DFT results

Calculations on tetragonal rutile O2Sn with PET-MAD-S 1.6 (machine-learned potential) yield a lowest optical-branch frequency at the BZ center (negative for an imaginary mode) of 114.4 cm-1, an orientation-averaged phonon thermal conductivity at room temperature of 43.17 W/(m K), a 300 K lattice thermal conductivity (LTC) transverse to the c axis of 36.14 W/(m K), a lattice thermal conductivity in the c direction at room temperature of 57.24 W/(m K) and a mean phonon thermal conductivity κph at room temperature, excluding phonon-isotope scattering of 45.75 W/(m K). In the lab, it shows a thermal conductivity of 30.4 W/(m K) (328 K), a thermal conductivity of 55 W/(m K) (rutile, in the basal plane) and a thermal conductivity of 51.4 W/(m K) (tetragonal, single crystal, along c, 298 K, laser flash).
Calculations on NbRu2Ta [P4/mmm] with MACE-MPA-0 (machine-learned potential) yield an enthalpy of formation of -0.28 eV/atom.
With DFT-PBE, we obtain for L12 Pt3Sn (+2% biaxial strain in the (001) plane) an electronic density of states near the Fermi level (within about 0.2 eV) of 0.276 states/eV per atom and a ⟨vF⟩ of 3.368 10⁵ m/s.
Calculations on AlGaSb2 [P-4m2] with DFT-PBEsol yield a theoretical band-gap energy of 0.42 eV.